DFT results

PBEsol run on cadmium copper oxide (CdCuO2) (space group I-42d) finished: theoretical band gap = 0.00 eV
RS-DDH run on magnesium zinc selenide (MgZn2Se3) (space group I-4m2), ε_biax = -2% in the (001) plane finished: theoretical band gap = 2.86 eV